DFT results

NiMo17S36 [Amm2], no spin | HSE06+D3 | theoretical band gap: 0.49 eV
KBaBiHfO6 [F-43m] | r²SCAN | theoretical band gap: 1.90 eV
Sr32Te31 [Pm-3m], no spin | r2SCAN+rVV10 | theoretical band gap: 0.29 eV
Cu2Hg2CdBe3Al2Te10 [C2] | r2SCAN+rVV10 | theoretical band gap: 1.30 eV
YIF2 [P-3m1] | HSE | theoretical band gap: 3.62 eV
chalcopyrite-type BeSiP2 | HSE | theoretical band gap: 1.87 eV
Ag8MnGa6GeO8S8 [P1] | r2SCANh | theoretical band gap: 1.79 eV
Tl4Sr3O5 [P21/m] | an optimally tuned hybrid with spin-orbit coupling | theoretical band gap: 2.92 eV